First-principles data

Crystal, Symmetry, Case, Theory, Result
monoclinic Na3Zn4InF12, Pm, -, "derived from HSE06, and from the study of self-trapping (r²SCAN+rVV10, with the carrier's self-interaction removed), with any spin-orbit correction", "calculated band gap, with any spin-orbit shift, less the depth of the self-trapped hole's level 1.08 eV"
CaMg3Se4, P4/mmm, -, r²SCAN+rVV10, shear modulus 43 GPa; Young's modulus 105 GPa
trigonal LiAsTeO6, P-31c, -, r²SCAN+rVV10, formation energy -1.44 eV/atom
cubic Sc8C3O5, P4132, -, DFT (r2SCAN), surface energy of the lowest termination of the easiest face 1.34 J/m²
Rb2TlBaLa4Ta5O21, C2/m, -, DFT (PBEsol), net magnetic moment 0.00 μB/atom
AlZr3Ti5WO20, P1, -, DFT (r2SCAN), electronic permittivity by r2SCAN 5.74
triclinic Y6PtCl10, P-1, -, r²SCAN+rVV10, volume 27.3 Å³/atom
rhombohedral LaBiAl2O6, R3, -, G0W0 with spin-orbit coupling, calculated band gap 4.57 eV
CdSn2F9, P-1, -, HSEsol, calculated least direct gap 4.04 eV; calculated band gap with spin-orbit coupling 4.02 eV; density 4.25 g/cm³; energy above competing phases 5 meV/atom
Ti2AlO, P63/mmc, (10-10) surface, DFT (r2SCAN), work function 3.64 eV
rhombohedral ScTa3C4, R-3m, (01-18) surface, DFT (r2SCAN), adsorption energy of H by r2SCAN -0.53 eV
tetragonal ordered BeGe0.5Si0.5N2, I-42m, -, DFT (r2SCAN), shear modulus 175 GPa; Young's modulus 420 GPa
Bi16Te23, C2/m, -, DFT (PBEsol), bulk modulus 10 GPa
orthorhombic BaCu2TiS4, P2221, -, r²SCAN+rVV10, density 3.90 g/cm³; energy above competing phases 15 meV/atom; cohesive energy 4.82 eV/atom
Th2Mg2C3, I213, -, hybrid DFT (HSE06), calculated least direct gap 0.93 eV; calculated band gap with spin-orbit coupling 0.50 eV
PdRuF6, R-3, -, DFT (r2SCAN), calculated band gap 0.50 eV